formula, space group, system, lab value, method, remark, result
double perovskite Sr2AlTaO6, Fm-3m, "Hg dopant on an Al site (Hg_Al), 1 in every 4 substituted", -, HSE06 hybrid DFT, -, computed gap between filled and empty levels 0.000 eV
WRhNi6 (100) surface, I4/mmm, 9.1-Å-thick slab, -, GGA-PBEsol, -, mean distance to the nearest neighbour 2.417 Å; distance between the film's outermost nuclei 7.275 Å; shortest distance between two atoms 2.361 Å
LiI (110) surface, Fm-3m, 8.4-Å-thick slab, LiI (Fm-3m): electron affinity = 1.4 eV, HSE06 hybrid DFT, -, electron affinity 1.89 eV
Sc5MnCu4, P4/mmm, "(110) surface, 9.0 Å film", -, HSE06 hybrid DFT, -, work function 3.65 eV
Ca2Pt3PdZn4, C222, "Al dopant on a Zn site (Al_Zn) (site 2 of 3), 1 in every 12 substituted", -, N12, -, density of states within about 0.4 eV of the Fermi level 0.312 states/eV per atom
CrPdP (10-10) surface, P-62m, 21.9-Å-thick slab, -, HISS, -, density of states within about 0.2 eV of the Fermi level 0.163 states/eV per atom; spin polarisation near the Fermi level 7.29 %; largest spin moment on one atom 3.714 μB
orthorhombic Cu2ZnGeS4, -, "Ca dopant on a Cu site (Ca_Cu), 1 in every 8 substituted", "undoped Cu2ZnGeS4 (wurtz-stannite, Pmn21): band gap = 2.25 eV (direct)", r2SCAN meta-GGA, -, computed widest gap near the Fermi level 0.600 eV; computed gap between filled and empty levels 0.000 eV
ScFe4Si2 (001) surface, P4_2/mnm, 9.3-Å-thick slab, -, HISS, -, computed band gap 0.00 eV
La2AuGe, Fm-3m, "(110) surface, 10.5 Å film", -, r2SCAN+SOC, -, computed band gap 0.00 eV
VGa2Al8, P-1, "(001) surface, 6.9 Å film", -, HSE06 hybrid DFT, -, density of states within about 0.2 eV of the Fermi level 0.367 states/eV per atom
corundum-type In2O3, R-3c, -, optical gap = 3.7 eV (corundum (α)), M05-2X, -, computed widest gap near the Fermi level 6.474 eV; computed gap between filled and empty levels 6.474 eV
MnHfSb2 (10-10) surface, P-3m1, 3.4-Å-thick slab, -, HSE06 hybrid DFT, -, work function 4.74 eV
FeGa, R-3m, "Li dopant on a Fe site (Li_Fe) (site 1 of 3), 1 in every 13 substituted", -, GGA-PBEsol, -, substitution energy 0.47 eV
Pt3Sn2 (110) surface, Pnma, 8.9-Å-thick slab, -, HSE06 hybrid DFT, doubtful: it includes the strain energy of another functional's geometry, surface energy 1.20 J/m2
Mg2ZnBN3, P6_3/mmc, "neutral vacancy on the B sublattice (V_B), 42-atom supercell", -, DD-r2SCANH, -, computed gap between filled and empty levels 1.968 eV; net spin moment of the cell 1 μB; largest spin moment on one atom 0.323 μB
MnNiZn6, P4/mmm, "Co dopant on a Ni site (Co_Ni), 1 in every 4 substituted", -, GGA-PBEsol, -, substitution energy 0.37 eV